Simulation summary

Calculations on a (110) slab of BaAgInP2 in C2/m, no. 12 (t_film = 8.1 Å) with HSE12 yield an ionization potential of 3.81 eV.
Calculations on a sheet of Ga4TeSeS2 in Pm (2 layers) with rVV10 (remark: doubtful) yield an ionization potential of 5.29 eV.
With r²SCAN, we obtain for a (10-10) slab of MnSe in P6_3mc, no. 186 (t_film = 3.6 Å) (remark: not the ground state) an ionization potential of 4.60 eV.
Calculations on a (110) slab of CsInBr3 in Fm-3m, no. 225 (t_film = 12.1 Å) with GGA-PBEsol yield an ionization potential of 5.09 eV.